First-principles data

formula & symmetry & system & method & incompressibility [GPa] \\
\hline
Zr3Ta5N8 & Amm2 & on the lattice of Ta5Nb3N8 & r²SCAN & 375 \\
HgZn3Se4 & P-4m2 & - & PET-OMat-S (machine-learned potential) & 52 \\